When the band of the Ga-O stretch of O bonded to Ga and W (mixed with the W-O stretch of O bonded to Ga and W; one mode per cell) at the reacting site after the step O-H* + O-WF5* → (O)2WF4* + HF (earlier: WF6 binds at O-H and loses F as HF) on amorphous InGaZnO4 with 6.9 OH per nm² (1.2 nm² cell) is calculated with PBEsol (remark: such values missed their lab check in r2SCAN+rVV10; one small patch, and a learned potential made the glass; the product may have lower forms), the harmonic wavenumber is 479 cm-1.